Computed values

DFT-PBEsol predicts that the Y-Pd-Al compound YPd3Al2 (P6/mmm) has a lowest optical phonon at the zone centre (negative if imaginary) of -44.91 cm⁻¹.
PBE0-1/3 predicts that In2O3 (indium oxide) (Pbcn) has a lowest optical phonon at the zone centre (negative if imaginary) of 100.7 cm⁻¹.
DFT-r2SCAN predicts that HfTiAu2 (P4mm) has a lowest optical phonon at the zone centre (negative if imaginary) of 96.25 cm⁻¹.
PET-OMat-S (machine-learned potential) predicts that NiPtAl2 (P4/mmm) has a lowest optical phonon at the zone centre (negative if imaginary) of 82.52 cm⁻¹.